According to r2SCAN meta-GGA, bismuth diffusing by the vacancy mechanism in NiSi2 (Fm-3m) (replacing silicon, with a silicon-site vacancy as its partner) has a Bader charge on Bi in the most stable configuration of 0.42 e, a magnetic moment of Bi in the lowest-energy state of 0 μB, a defect-induced volume change upon relaxation, lowest-energy state of 7.3 Å³, a d_min(Bi-Ni) in the lowest-energy configuration of 2.46 angstrom and a d_min(Bi-Si) in the lowest-energy configuration of 2.85 angstrom.
According to r2SCAN meta-GGA, bismuth diffusing by the vacancy mechanism in MoC (P-6m2) (replacing carbon, with a carbon-site vacancy as its partner) has a Bader charge on Bi in the most stable configuration of -0.15 e, a magnetic moment of Bi in the lowest-energy state of 0 μB, a defect-induced volume change upon relaxation, lowest-energy state of 22.5 Å³, a d_min(Bi-Mo) in the lowest-energy configuration of 2.46 angstrom and a d_min(Bi-C) in the lowest-energy configuration of 2.98 angstrom.
According to r2SCAN meta-GGA, Bi substituted at the Ni position in non-crystalline Ni50Zr50 (averaged over sites) (remark: a learned potential made the glass) has a Bader charge on the Bi atom of -1.34 e, a Bader atomic volume of Bi of 28.7 Å³, a magnetic moment of Bi of 0 μB and a shortest Bi–X distance (X = any atom) of 2.66 angstrom.